AuInTe2 [P1], +1.6% biaxial strain in the (001) plane, other dimensions held / r²SCAN (remark: without LO-TO splitting) / highest zone-center phonon frequency: 188 cm-1